{"formula": "Nb", "sg": "Im-3m, #229", "case": "randomly placed interstitial N atoms, 6.0 per 100 lattice sites, atoms at rest, averaged over directions", "xc": "LDA + Kubo-Greenwood on PBEsol geometries", "remark": "not checked against measurements", "residual resistivity [μΩ cm]": 26.6, "residual resistivity per defect concentration [μΩ cm per % of sites]": 4.4}
{"formula": "Al", "sg": "Fm-3m", "case": "randomly placed I atoms on Al sites, 2.9 per 100 lattice sites, atoms at rest, averaged over directions", "xc": "PBEsol + Kubo-Greenwood", "remark": "many defects may have changed form on relaxing; a cell changed shape, which a film might not allow", "residual resistivity [μΩ cm]": 9.8, "residual resistivity per defect concentration [μΩ cm per % of sites]": 3.4}
{"formula": "amorphous Ti72Si18O10", "case": "melt-quenched, atoms at rest", "xc": "PBEsol + Kubo-Greenwood", "remark": "the same calculation in r2SCAN missed its lab check on glasses; a learned potential made the glass", "residual resistivity [μΩ cm]": 190}
{"formula": "NiSi", "sg": "Pnma, #62", "case": "randomly placed S atoms on Si sites, 12.0 per 100 lattice sites, or 24% of the Si sites, atoms at rest, averaged over directions", "xc": "LDA + Kubo-Greenwood on PBEsol geometries", "residual resistivity [μΩ cm]": 97.4, "residual resistivity per defect concentration [μΩ cm per % of sites]": 8.1}
{"formula": "W", "sg": "Im-3m, #229", "case": "randomly placed Sn atoms on W sites, 6.0 per 100 lattice sites, atoms at rest, averaged over directions", "xc": "LDA + Kubo-Greenwood on PBEsol geometries", "remark": "spin-orbit coupling, which is left out, would probably raise it", "residual resistivity [μΩ cm]": 67.0, "residual resistivity per defect concentration [μΩ cm per % of sites]": 11}
{"formula": "CoAl", "sg": "Pm-3m, #221", "case": "antisite disorder, long-range order parameter 0.75, where 1 is ordered and 0 random, begun with parallel moments, atoms at rest, averaged over directions, two spin channels in parallel", "xc": "LDA + Kubo-Greenwood on PBEsol geometries", "remark": "not checked against measurements; spin mixing could raise it; functionals differ widely on it; from only two cells", "residual resistivity [μΩ cm]": 140}
{"formula": "CuAl2", "sg": "I4/mcm, #140", "case": "randomly placed Ir atoms on Cu sites, 11.9 per 100 lattice sites, or 36% of the Cu sites, atoms at rest, averaged over directions", "xc": "LDA + Kubo-Greenwood on PBEsol geometries", "residual resistivity [μΩ cm]": 30.9, "residual resistivity per defect concentration [μΩ cm per % of sites]": 2.6}
{"formula": "NiSi2", "sg": "Fm-3m, #225", "case": "randomly placed Cu atoms on Si sites, 2.9 per 100 lattice sites, or 4% of the Si sites, atoms at rest, averaged over directions", "xc": "PBEsol + Kubo-Greenwood", "remark": "the extrapolation to zero broadening is over 20% unsure", "residual resistivity [μΩ cm]": 14.9, "residual resistivity per defect concentration [μΩ cm per % of sites]": 5.1}
{"formula": "TiSi", "sg": "Pnma, #62", "case": "randomly placed Ti atoms on Si sites, 3.1 per 100 lattice sites, or 6% of the Si sites, begun with parallel moments, atoms at rest, averaged over directions, two spin channels in parallel", "xc": "PBEsol + Kubo-Greenwood", "remark": "spin mixing could raise it; may be somewhat high, as the method gives the perfect crystal a resistivity too; the host has few or slow carriers, so it may be off severalfold; relaxed without spin", "residual resistivity [μΩ cm]": 157, "residual resistivity per defect concentration [μΩ cm per % of sites]": 50}
{"formula": "Rh", "sg": "Fm-3m", "case": "randomly placed Ga atoms on Rh sites, 2.9 per 100 lattice sites, atoms at rest, averaged over directions", "xc": "r2SCAN + Kubo-Greenwood on PBEsol geometries", "residual resistivity [μΩ cm]": 9.4, "residual resistivity per defect concentration [μΩ cm per % of sites]": 3.3}
{"formula": "Cu", "sg": "Fm-3m, #225", "case": "randomly placed Zr atoms on Cu sites, 5.8 per 100 lattice sites, atoms at rest, averaged over directions", "xc": "r2SCAN + Kubo-Greenwood on PBEsol geometries", "residual resistivity [μΩ cm]": 66.7, "residual resistivity per defect concentration [μΩ cm per % of sites]": 12}
{"formula": "Co2Si", "sg": "Pnma, #62", "case": "randomly placed interstitial O atoms, 6.2 per 100 lattice sites, begun with parallel moments, atoms at rest, averaged over directions, two spin channels in parallel", "xc": "PBEsol + Kubo-Greenwood", "remark": "not checked against measurements; may be somewhat high, as the method gives the perfect crystal a resistivity too; spin mixing could raise it; unreliable and perhaps mostly an artifact, as the method gives even the perfect crystal a sizable resistivity; the host has few or slow carriers, so it may be off severalfold; any ferromagnetism of this host is weak, and may not be real", "residual resistivity [μΩ cm]": 163, "residual resistivity per defect concentration [μΩ cm per % of sites]": 26}
{"formula": "RuAl", "sg": "Pm-3m, #221", "case": "randomly placed Ar atoms on Ru sites, 2.8 per 100 lattice sites, or 6% of the Ru sites, atoms at rest, averaged over directions", "xc": "LDA + Kubo-Greenwood on PBEsol geometries", "residual resistivity [μΩ cm]": 43.8, "residual resistivity per defect concentration [μΩ cm per % of sites]": 15}
{"formula": "Ir", "sg": "Fm-3m, #225", "case": "randomly placed I atoms on Ir sites, 2.9 per 100 lattice sites, atoms at rest, averaged over directions", "xc": "r2SCAN + Kubo-Greenwood on PBEsol geometries", "residual resistivity [μΩ cm]": 15.8, "residual resistivity per defect concentration [μΩ cm per % of sites]": 5.5}